Simulation summary

the reactant complex of the gas-phase ligand exchange Pt(CH2CHCH2)2 + Al(CH3)3 → Pt(CH2CHCH2)(CH3) + Al(CH2CHCH2)(CH3)2, singlet / ωB97X-D3(BJ) / Pt–C distance (bond broken in the reaction): 2.13 Å / Mayer bond order of the Pt–C bond broken in the reaction: 1.79 / Al–C distance (bond broken in the reaction): 1.98 Å / Mayer bond order of the Al–C bond broken in the reaction: 1.02 / Pt–C distance (bond formed in the reaction): 3.25 Å / Mayer bond index of the Pt-C bond that the reaction creates: 0.05
amorphous oxide with a metal composition of In:Ga:Zn = 2:2:1, O atom (bonded to 3 In and 1 Ga at 1.85 to 2.44 Å), defect-free, melt-quenched sample 7 / HSE06 on r2SCAN geometries (remark: such values missed their lab check; a learned potential made the glass) / ¹⁷O QCC (C_Q): 2.60 MHz
coherent epitaxial Ag film on Rh(100), 1-ML overlayer / r2SCAN+rVV10 / vacuum level relative to the Fermi level: 4.50 eV / shortest distance between the first layer and substrate Rh atoms: 2.85 Å / mean Bader charge per first-layer atom: 0.02 e / layer-resolved Hirshfeld spin moment per atom of the top layer, absolute value: 0.00 μB / top-layer d-band centroid relative to the Fermi energy: -4.21 eV
monoclinic HfO2, substitutional C on the O site (C_O), defect charge -1, S = 1/2, O position (4 × Hf, d_avg = 2.20 Å), ~C1 point symmetry / PBEsol on HSE06 geometries (remark: this charge is never the stable one) / total net spin on carbon atoms: 0.64 electrons / total net spin on hafnium atoms: 0.13 electrons / total net spin on oxygen atoms: 0.23 electrons
bismuth-doped 3C-SiC (F-43m) with [Bi_Si] = 4.5×10²⁰ cm⁻³ (0.926% of that sublattice), periodic dopants in charge state q = 0, undoped lattice parameters from r2SCAN, w/o SOC / LAK on r2SCAN geometries (remark: the same calculation in HSE06 missed its lab check) / Fermi level position with respect to the valence band edge (EF − Ev): 2.416 eV / conduction-electron optical mass m_opt: 0.339 m_0 / ωp (unscreened): 1.35 eV
Si(100)-(2×1), with one OH and one H on each dimer, and every OH on the same side of the row, Mg atom (bonded to 10 C, and to O of the surface) of intact adsorbed MgCp2, coverage 0.85 per nm² / r2SCAN ΔSCF on r2SCAN+rVV10 geometries (remark: not checked against measurements) / core-level Mg 2p3/2 binding-energy shift (relative to Mg bonded to 10 C in gaseous MgCp2): -1.26 eV / initial-state part of the Mg 2p3/2 shift (relative to Mg bonded to 10 C in gaseous MgCp2): -0.20 eV / final-state (screening) part of the Mg 2p3/2 shift (relative to Mg bonded to 10 C in gaseous MgCp2): -1.06 eV
bare C54-TiSi2(001), reaction Mo(C6H6)2 → C12H11Mo* + H* (by C-H scission), 1.57 nm² cell / optB88-vdW//r2SCAN+rVV10 (remark: not checked against measurements; a structure isn't fully relaxed; the slab has a lower form) / ΔEr for forming the adsorbed products from the non-interacting reactants: -2.79 eV
a-Al2O3 with a surface OH coverage of 7.2 per nm², reaction [C2H3O2]* + MoOCl4 → Cl* + [C2H3O2]MoOCl3* at a full inhibitor layer of acetic acid (bound by AcOH + OH* → C2H3O2* + H2O; 5.4 per nm²), 1.11 nm² slab cell, gas phase at 10 Pa / transition-state theory on optB88-vdW//r2SCAN+rVV10 (remark: not checked against measurements; an unconfirmed saddle; one patch of a glass that a learned potential made; other bonds change too; the reference layer relaxed to a lower form; the slab has a lower form; with estimated vibrations) / activation energy for reaction out of the adsorbed state from the Arrhenius equation at 400 °C: 2.09 eV / log10 of the rate constant from the adsorbed state in s⁻¹ at 400 °C: -2.4 / log10(k_−1/s⁻¹) for the reverse step at 400 °C: 7.6 / base-10 logarithm of the per-site forward rate in s⁻¹ at 400 °C, assuming no reverse reaction: -8.8